A Xe atom (no bond to the surface) of reacted XeF2 (split into Xe (with no bond to the surface), F (on Ga) and F (on As)) on clean (110) surface of In$_{0.5}$Ga$_{0.5}$As (surface concentration Γ = 0.69 nm⁻²) was studied in HSE06 ΔSCF on r2SCAN+rVV10 geometries (remark: not checked against measurements; the alloy is an ordered stand-in; other products may be lower), where its ΔBE(Xe 3d5/2) vs. gas-phase XeF$_{2}$ (reference Xe bonded to 2 F) equals -4.70 eV.